First-principles data

1. CH₃CCH₂N(CH₃)CH₃ adsorbed on the Ni/Si termination of NiSi(111): rev-vdW-DF2 nearest surface Si distance from adsorbate C 1.97 angstrom, nearest surface Si distance from adsorbate N 1.99 angstrom, longest intra-adsorbate C-C bond length 1.55 angstrom, max. C-N bond length (adsorbate) 1.51 angstrom
2. CH₃C adsorbed on Si-terminated PtSi(011) (axes b < a < c): rev-vdW-DF2 (remark: the surface itself rearranges) nearest surface Si distance from adsorbate C 1.86 angstrom, nearest surface Pt distance from adsorbate C 2.40 angstrom, carbon–carbon bond length in the adsorbate 1.49 angstrom, C–H bond length in the adsorbate 1.10 angstrom